Simulation summary

- orthorhombic ZnHgMgTe₃ (space group #25): TM calculated energy gap 0.86 eV
- orthorhombic C₃Si (space group #51): HSE06 hybrid DFT calculated energy gap 1.27 eV
- normal spinel TiMg₂O₄: DD-r2SCANH calculated energy gap 7.67 eV
- Ti2Pt2GeSi (space group R3m), -0.75% uniaxial strain along [0001]: GW (G0W0@r2SCAN) calculated energy gap 1.32 eV